Computed values

According to LAK, rhombohedral CoIr [No. 166] has a near-Fermi-level density of states (DOS, window half-width ≈ 0.4 eV) of 1.002 states/eV per atom and a largest single-site spin moment (m_max) of 2.036 Bohr magnetons. At the DFT-PBEsol level, TiTaAl4 [Imma] shows a near-Fermi-level density of states (DOS, window half-width ≈ 0.4 eV) of 0.471 states/eV per atom. At the DFT-PBE level, tetragonal Ga4Ni9Mn3 [No. 123] (+0.8% biaxial strain in the (001) plane) shows a near-Fermi-level density of states (DOS, window half-width ≈ 0.4 eV) of 0.617 states/eV per atom, a degree of spin polarisation around E_F of -19.41 %, a largest single-site spin moment (m_max) of 3.400 Bohr magnetons, an energy relative to the unstrained structure of 0.608 meV atom⁻¹ and a direction-averaged in-plane stress σ_ip (positive for tension) of 0.895 GPa. According to DFT (LDA), Ti5Ge3 [P63/mcm] (-3% uniaxial strain along [1-100]) has a near-Fermi-level density of states (DOS, window half-width ≈ 0.4 eV) of 0.741 states/eV per atom. At the DFT (r2SCAN) level, hexagonal Co6MgP4 [No. 187] (+1% uniaxial strain along [0001]) shows a near-Fermi-level density of states (DOS, window half-width ≈ 0.4 eV) of 0.547 states/eV per atom, an energy relative to the unstrained structure of 0.825 meV atom⁻¹ and a uniaxial stress (+ tensile, − compressive) of 2.303 GPa. According to DFT (r2SCAN), orthorhombic Ti2WNbO8 [No. 71] (+4.5% uniaxial strain along [100], other dimensions held) has a near-Fermi-level density of states (DOS, window half-width ≈ 0.4 eV) of 0.619 states/eV per atom, an energy relative to the unstrained structure of 24.69 meV atom⁻¹ and a uniaxial stress (+ tensile, − compressive) of 15.78 GPa. At the DFT-PBE level, Hf5ZrN6 [P2/m] shows a near-Fermi-level density of states (DOS, window half-width ≈ 0.4 eV) of 0.288 states/eV per atom. At the DFT (r2SCAN) level, monoclinic Pd2Se3S [No. 7] (at 3 GPa) shows a near-Fermi-level density of states (DOS, window half-width ≈ 0.4 eV) of 0.540 states/eV per atom. At the DFT-PBEsol level, trigonal Zr2SSe2Te [No. 156] (-2% uniaxial strain along [1-100]) shows a near-Fermi-level density of states (DOS, window half-width ≈ 0.4 eV) of 0.481 states/eV per atom. According to GFN1-xTB (tight binding), Ge5C7 [P3m1] (-2% biaxial strain in the (0001) plane) has a near-Fermi-level density of states (DOS, window half-width ≈ 0.4 eV) of 0.180 states/eV per atom, an energy relative to the unstrained structure of 12.16 meV atom⁻¹ and a direction-averaged in-plane stress σ_ip (positive for tension) of -8.876 GPa. According to optB86b-vdW, tetragonal BiPtLu [No. 131] has a near-Fermi-level density of states (DOS, window half-width ≈ 0.4 eV) of 0.473 states/eV per atom. According to DFT (r2SCAN), HfTa5C6 [P-3m1] has a near-Fermi-level density of states (DOS, window half-width ≈ 0.4 eV) of 0.281 states/eV per atom. According to DFT (LDA), orthorhombic TiZrSi4 [No. 59] (+3% biaxial strain in the (010) plane, other dimensions held) has a near-Fermi-level density of states (DOS, window half-width ≈ 0.4 eV) of 0.292 states/eV per atom, an energy relative to the unstrained structure of 24.62 meV atom⁻¹ and a direction-averaged in-plane stress σ_ip (positive for tension) of 8.335 GPa. At the SCAN level, cubic GeSe [No. 216] shows a near-Fermi-level density of states (DOS, window half-width ≈ 0.4 eV) of 0.204 states/eV per atom. At the SCAN level, monoclinic Ir2NbHfO8 [No. 12] (+2% uniaxial strain along [001], other dimensions held) shows a near-Fermi-level density of states (DOS, window half-width ≈ 0.4 eV) of 0.277 states/eV per atom. At the optB86b-vdW level, monoclinic Hf2CN [No. 6] shows a near-Fermi-level density of states (DOS, window half-width ≈ 0.4 eV) of 0.221 states/eV per atom. At the DFT (LDA) level, ZrFe6Ge6 [P6/mmm] (no spin) (remark: doubtful) shows a near-Fermi-level density of states (DOS, window half-width ≈ 0.4 eV) of 1.436 states/eV per atom. At the DFT (LDA) level, monoclinic MoW3S4Te4 [No. 6] (+3% uniaxial strain along [010], other dimensions held) shows a near-Fermi-level density of states (DOS, window half-width ≈ 0.4 eV) of 0.321 states/eV per atom, an energy relative to the unstrained structure of 9.966 meV atom⁻¹ and a uniaxial stress (+ tensile, − compressive) of 4.677 GPa. At the rev-vdW-DF2 level, β-pyrochlore Os2CsO6 (at 12 GPa) shows a near-Fermi-level density of states (DOS, window half-width ≈ 0.4 eV) of 0.557 states/eV per atom. At the DFT-PBE level, Na2Pd3Ni3Ge4 [P6/mmm] (+1% uniaxial strain along [0001], other dimensions held) shows a near-Fermi-level density of states (DOS, window half-width ≈ 0.4 eV) of 0.400 states/eV per atom, an energy relative to the unstrained structure of 1.188 meV atom⁻¹ and a uniaxial stress (+ tensile, − compressive) of 2.198 GPa. According to DFT-PBEsol, orthorhombic CdNiO4 [No. 74] (at 3 GPa) has a near-Fermi-level density of states (DOS, window half-width ≈ 0.4 eV) of 0.268 states/eV per atom. According to DFT-PBEsol, tetragonal Cu2TaZr [No. 99] (at 4 GPa) has a near-Fermi-level density of states (DOS, window half-width ≈ 0.4 eV) of 0.864 states/eV per atom. According to DFT-PBEsol, tetragonal NbZr2HfO8 [No. 115] (+3% biaxial strain in the (110) plane) (remark: doubtful) has a near-Fermi-level density of states (DOS, window half-width ≈ 0.4 eV) of 0.253 states/eV per atom. At the PBE+D3(BJ) level, monoclinic W3NbS4Se4 [No. 6] shows a near-Fermi-level density of states (DOS, window half-width ≈ 0.4 eV) of 0.254 states/eV per atom. According to DFT-PBEsol, monoclinic Ag2Te (+1.6% biaxial strain in the (010) plane, other dimensions held) (remark: doubtful) has a near-Fermi-level density of states (DOS, window half-width ≈ 0.4 eV) of 0.092 states/eV per atom. At the DFT (LDA) level, Heusler SnAg2Li [No. 225] (remark: doubtful) shows a near-Fermi-level density of states (DOS, window half-width ≈ 0.4 eV) of 0.238 states/eV per atom. At the GFN1-xTB (tight binding) level, monoclinic TaSi5Ge6 [No. 5] shows a near-Fermi-level density of states (DOS, window half-width ≈ 0.4 eV) of 0.611 states/eV per atom, a polycrystalline shear modulus in the Voigt-Reuss-Hill approximation of 23.36 GPa, a Young's modulus E in the Hill approximation of 63.63 GPa, a Poisson's ratio ν_H in the Hill approximation of 0.362, a longitudinal sound speed in the polycrystalline material of 4.869 km/s and a polycrystalline transverse sound velocity of 2.264 km/s. At the DFT-PBE level, rhombohedral Rh3La [No. 166] (at 12 GPa) shows a near-Fermi-level density of states (DOS, window half-width ≈ 0.4 eV) of 0.879 states/eV per atom. At the DFT-PBEsol level, hexagonal Ga3Ti2Hf3 [No. 193] (+0.8% biaxial strain in the (0001) plane) (remark: doubtful) shows a near-Fermi-level density of states (DOS, window half-width ≈ 0.4 eV) of 0.897 states/eV per atom and a degree of spin polarisation around E_F of -4.10 %. At the LDA+SOC level, cubic Ga3La [No. 221] shows a near-Fermi-level density of states (DOS, window half-width ≈ 0.4 eV) of 0.514 states/eV per atom. At the DFT-PBEsol level, rhombohedral Zr3Hf4N7 [No. 166] (-0.5% uniaxial strain along [0001]) shows a near-Fermi-level density of states (DOS, window half-width ≈ 0.4 eV) of 0.299 states/eV per atom, an energy relative to the unstrained structure of 0.322 meV atom⁻¹ and a uniaxial stress (+ tensile, − compressive) of -1.710 GPa. According to r2SCAN+rVV10, monoclinic ZrHf5CN5 [No. 8] has a near-Fermi-level density of states (DOS, window half-width ≈ 0.4 eV) of 0.273 states/eV per atom.